When chalcopyrite copper gallium diselenide is calculated with r²SCAN, the electron effective mass is 0.06 electron masses. When B1 Ga1 W1 (Cmcm, #63) is calculated with GGA-PBEsol, the density of states within about 0.4 eV of the Fermi level is 0.204 states/eV per atom. When AsSI (Pnma) is calculated with PBE+D3(BJ), the formation energy is -0.36 eV per atom. When a nanosheet of As1 Bi1 Se2 Te1 is calculated with r²SCAN (remark: doubtful), the electron affinity is 4.85 eV. When Fe1 Mg1 O8 S2 (Amm2, #38) (periodic 2/2 multilayer) is calculated with MACE-MPA-0 (machine-learned potential), the bulk modulus is 64 GPa. We ran GGA-PBE on C3 N3 Nb5 Ta1 (P-62m, #189) (periodic 2/2 multilayer) and found that its density of states within about 0.4 eV of the Fermi level is 0.384 states/eV per atom. When Cd2MnNiO4 (P3m1) (2 + 2 superlattice) is calculated with LDA (remark: not the ground state), the volume is 13.2 Å³ per atom. When ordered ZnTe0.25Se0.25S0.5 (P-4m2, #115) (periodic 1/1 multilayer) is calculated with GGA-PBE, the electron effective mass is 0.12 electron masses. When a nanosheet of GeC (germanium carbide) is calculated with PET-OMAD-S (machine-learned potential) (remark: doubtful: it includes the strain energy of another functional's geometry), the formation energy is 0.86 eV per atom. When ordered Al0.5Ga0.5P (P3m1, #156) (periodic 2/2 multilayer) is calculated with PET-OMat-S (machine-learned potential), the volume is 20.9 Å³ per atom. We ran RPBE on L10 NiPd (periodic 1/1 multilayer) and found that its volume is 13.6 Å³ per atom. When In6PNAs4 (Pmm2) (1 + 1 superlattice) is calculated with PBE+D3 (remark: doubtful), the elastic Debye temperature is 251.1 K. When ordered TiPtSi0.5Ge0.5 (P-4m2, #115) (periodic 2/2 multilayer) is calculated with mBJ, the calculated band gap is 1.06 eV. We ran PBEsol+D3 on a sheet of BiSbSe3 (two layers, parallel, Se over Sb) and found that its binding energy of the two layers is 0.411 J/m². We ran LDA on a nanosheet of Bi1 Sb1 Se1 Te2 (parallel-stacked bilayer, Te on top of Sb) and found that its electron affinity is 4.69 eV. We ran GGA-PBEsol on a nanosheet of MoTe2 (molybdenum ditelluride) (parallel-stacked bilayer, Te on top of Te) and found that its ionization energy is 4.01 eV. We ran LDA on Ag1 Cu1 Ga2 O4 (P3m1, #156) (periodic 1/1 multilayer) and found that its density is 6.434 g/cm³, its mean distance to the nearest neighbour is 1.898 Å, its lattice constant a is 3.119 Å, its lattice constant c is 11.48 Å, its mean distance from Ag to its 4 nearest neighbours is 2.273 Å and its mean distance from Cu to its 4 nearest neighbours is 1.993 Å. When As1 Mg3 P1 (P-42m, #111) (periodic 2/2 multilayer) is calculated with GGA-PBEsol, the volume is 22.4 Å³ per atom. We ran HSE06+D3(BJ) on a nanosheet of ordered In0.5Ga0.5S (bilayer, one layer rotated by 180°, S directly above Ga) (remark: doubtful) and found that its ionization energy is 6.18 eV. We ran GGA-PBEsol on ordered CsVI1.5Br1.5 (P-6m2, #187) (periodic 1/1 multilayer) and found that its magnetic moment is 0.60 μB per atom. We ran r²SCAN on double perovskite barium manganese tungstate and found that its magnetic moment is 0.50 μB per atom. When a nanosheet of BP (boron phosphide) (parallel-stacked bilayer, B on top of B) is calculated with rev-vdW-DF2, the electron affinity is 4.64 eV. We ran PET-OMat-S (machine-learned potential) on Co2 Fe2 Ni2 Pd1 Pt1 (R3m, #160) (periodic 2/2 multilayer) and found that its formation energy is 0.03 eV per atom. When Ag2 Bi1 Li4 Sb1 (P4/nmm, #129) (periodic 2/2 multilayer) is calculated with PET-MAD-S 1.6 (machine-learned potential), the shear modulus (Hill average) is 15.81 GPa, the Young's modulus (Hill average) is 41.49 GPa, the Poisson's ratio (Hill average) is 0.312, the longitudinal speed of sound in a polycrystal is 2.987 km/s, the transverse speed of sound in a polycrystal is 1.561 km/s and the elastic Debye temperature is 197.0 K.